Simulation summary

1,3-CHD/Ru(0001), 1.02 nm² cell, chd: 1,3-cyclohexadiene by r2SCAN+rVV10//rev-vdW-DF2 (remark: not checked against measurements; a forced packing, past saturation) → mean adsorption energy per adsorbate (negative if bound) (3.9 per nm²) -1.50 eV, mean adsorption energy per adsorbate (negative if bound) (4.9 per nm²) -0.59 eV
CH3 adsorbed on Mo(321), in-plane cell area 1.11 nm² by RPBE//rev-vdW-DF2 → mean adsorption energy per adsorbate (negative if bound) (0.9 per nm²) -2.34 eV, mean adsorption energy per adsorbate (negative if bound) (3.6 per nm²) -2.19 eV, mean adsorption energy per adsorbate (negative if bound) (5.4 per nm²) -2.04 eV, mean adsorption energy per adsorbate (negative if bound) (7.2 per nm²) -1.96 eV, mean adsorption energy per adsorbate (negative if bound) (9.0 per nm²) -1.76 eV, mean adsorption energy per adsorbate (negative if bound) (9.9 per nm²) -1.60 eV
CO adsorbed on W(110), in-plane cell area 1.14 nm² by rev-vdW-DF2 (remark: a forced packing, past saturation) → mean adsorption energy per adsorbate (negative if bound) (17.6 per nm²) -1.09 eV
overlayer of C6H6 on the Si-terminated hexagonal MoSi2(10-11) surface, in-plane cell area 1.78 nm² by rev-vdW-DF2 (remark: not checked against measurements) → mean adsorption energy per adsorbate (negative if bound) (3.9 per nm²) -0.45 eV
adsorbed layer of CO on Al-terminated Al3Ta(110), in-plane cell area 1.4 nm² by rev-vdW-DF2 (remark: not checked against measurements) → mean adsorption energy per adsorbate (negative if bound) (12.9 per nm²) -0.67 eV
1,3-CHD/Rh(211), 1.78 nm² cell, chd: 1,3-cyclohexadiene by r2SCAN+rVV10//rev-vdW-DF2 (remark: not checked against measurements; lies above a mixture of thinner and denser layers in rev-vdW-DF2; the slab's lower magnetic state isn't used) → mean adsorption energy per adsorbate (negative if bound) (2.8 per nm²) -2.62 eV
CO adsorbed on Ni/Si-terminated NiSi(111), in-plane cell area 1.16 nm² by optB88-vdW//rev-vdW-DF2 (remark: not checked against measurements; the surface itself rearranges; at best metastable in rev-vdW-DF2; a forced packing, past saturation) → mean adsorption energy per adsorbate (negative if bound) (12.1 per nm²) -0.55 eV
CO adsorbed on Al/Ni-terminated NiAl(110), in-plane cell area 0.94 nm² by RPBE//rev-vdW-DF2 (remark: not checked against measurements) → mean adsorption energy per adsorbate (negative if bound) (1.1 per nm²) -0.92 eV, mean adsorption energy per adsorbate (negative if bound) (4.3 per nm²) -0.92 eV, mean adsorption energy per adsorbate (negative if bound) (6.4 per nm²) -0.88 eV, mean adsorption energy per adsorbate (negative if bound) (8.5 per nm²) -0.79 eV, mean adsorption energy per adsorbate (negative if bound) (9.6 per nm²) -0.67 eV, mean adsorption energy per adsorbate (negative if bound) (10.7 per nm²) -0.57 eV
CH3 adsorbed on Hf/N-terminated HfN(100), in-plane cell area 1.03 nm² by r2SCAN+rVV10//rev-vdW-DF2 (remark: not checked against measurements; the surface itself rearranges; at best metastable in rev-vdW-DF2; a forced packing, past saturation; the program warned about an electronic state) → mean adsorption energy per adsorbate (negative if bound) (13.6 per nm²) -1.02 eV
adlayer of iPr-dad on Co/Si-terminated CoSi2(110), 1.62 nm² cell, iPr-dad: 1,4-diisopropyl-1,4-diazabutadiene by r2SCAN+rVV10//rev-vdW-DF2 (remark: not checked against measurements; a forced packing, past saturation) → mean adsorption energy per adsorbate (negative if bound) (3.1 per nm²) -1.04 eV
C6H6-covered Si-terminated C49-TiSi2(021) surface (cell axes a < c < b), in-plane cell area 1.9 nm² by r2SCAN+rVV10//rev-vdW-DF2 (remark: not checked against measurements) → mean adsorption energy per adsorbate (negative if bound) (0.5 per nm²) -0.51 eV, mean adsorption energy per adsorbate (negative if bound) (1.1 per nm²) -0.50 eV, mean adsorption energy per adsorbate (negative if bound) (1.6 per nm²) -0.51 eV, mean adsorption energy per adsorbate (negative if bound) (2.1 per nm²) -0.50 eV
adlayer of iPr-dad on Co/Si-terminated CoSi(100), 1.56 nm² cell, iPr-dad: 1,4-diisopropyl-1,4-diazabutadiene by optB88-vdW//rev-vdW-DF2 (remark: not checked against measurements) → mean adsorption energy per adsorbate (negative if bound) (0.6 per nm²) -2.74 eV, mean adsorption energy per adsorbate (negative if bound) (1.3 per nm²) -2.75 eV, mean adsorption energy per adsorbate (negative if bound) (1.9 per nm²) -2.39 eV, mean adsorption energy per adsorbate (negative if bound) (2.6 per nm²) -1.73 eV
AlCl adsorbed on Al/Rh-terminated RhAl(110), in-plane cell area 1.01 nm² by r2SCAN+rVV10//rev-vdW-DF2 (remark: not checked against measurements; the surface itself rearranges) → mean adsorption energy per adsorbate (negative if bound) (9.9 per nm²) -3.08 eV, mean adsorption energy per adsorbate (negative if bound) (10.9 per nm²) -2.79 eV
an adlayer of NO on Ru/Si-terminated CsCl-type RuSi(110), 0.97 nm² cell by r2SCAN+rVV10//rev-vdW-DF2 (remark: not checked against measurements) → mean adsorption energy per adsorbate (negative if bound) (12.3 per nm²) -1.27 eV
an adlayer of iPr-dad on Al/Co-terminated CoAl(110), 1.6 nm² cell, iPr-dad: 1,4-diisopropyl-1,4-diazabutadiene by RPBE//rev-vdW-DF2 (remark: not checked against measurements) → mean adsorption energy per adsorbate (negative if bound) (0.6 per nm²) -0.78 eV, mean adsorption energy per adsorbate (negative if bound) (1.3 per nm²) -0.74 eV, mean adsorption energy per adsorbate (negative if bound) (1.9 per nm²) 0.06 eV
adlayer of cod molecules on the (211) surface of iridium, 1.82 nm² cell, cod: 1,5-cyclooctadiene by rev-vdW-DF2 (remark: not checked against measurements) → mean adsorption energy per adsorbate (negative if bound) (0.5 per nm²) -3.28 eV, mean adsorption energy per adsorbate (negative if bound) (1.1 per nm²) -3.25 eV, mean adsorption energy per adsorbate (negative if bound) (1.6 per nm²) -3.01 eV, mean adsorption energy per adsorbate (negative if bound) (2.2 per nm²) -2.85 eV, mean adsorption energy per adsorbate (negative if bound) (2.7 per nm²) -2.36 eV, mean adsorption energy per adsorbate (negative if bound) (3.3 per nm²) -2.03 eV